| Crystal | Method | W_sep [J/m2] | Minimum atom–atom distance between film and substrate [Å] | Work function difference (film minus the substrate) [eV] |
|---|---|---|---|---|
| monoclinic NbAs2(001)/hexagonal MnSb(10-10) interface | r2SCAN+rVV10 | 1.35 | 2.43 | 0.473 |